Calculated properties

## Cu3Mn2O4S3Sr3 in #25, element: Cu, temperature: 600, vacancies: 0
PET-OMat corrected by r2SCAN, by classical dynamics results
log tracer diffusion coefficient of Cu (or its upper limit) at 600 K in the perfect crystal: -5.15 log₁₀ of cm²/s
activation energy of Cu's diffusion in the perfect crystal, in dynamics under a potential corrected by DFT: 0.16 eV

## CuS6Ti3 in #162, element: Cu, temperature: 600, vacancies: 0
PET-MAD corrected by r2SCAN, by classical dynamics results
log tracer diffusion coefficient of Cu (or its upper limit) at 600 K in the perfect crystal: -5.16 log₁₀ of cm²/s
activation energy of Cu's diffusion in the perfect crystal, in dynamics under a potential corrected by DFT: 0.25 eV

## Cu6STe3 in #161, element: Cu, temperature: 600, vacancies: 0
PET-MAD corrected by r2SCAN+rVV10, by classical dynamics results
log tracer diffusion coefficient of Cu (or its upper limit) at 600 K in the perfect crystal: -5.19 log₁₀ of cm²/s
activation energy of Cu's diffusion in the perfect crystal, in dynamics under a potential corrected by DFT: 0.23 eV

## Cu7Se4 in #62, element: Cu, temperature: 600, vacancies: 0
PET-MAD corrected by r2SCAN, by classical dynamics results
log tracer diffusion coefficient of Cu (or its upper limit) at 600 K in the perfect crystal: -5.00 log₁₀ of cm²/s
activation energy of Cu's diffusion in the perfect crystal, in dynamics under a potential corrected by DFT: 0.19 eV